* As<sub>3</sub>Be<sub>2</sub>SbSi<sub>2</sub> (space group C2, monoclinic), H interstitial: the study of a defect (r2SCAN, against HSE06's band edges) energy of formation of the defect with the Fermi energy at the gap centre, in the growth limit that favours it 1.85 eV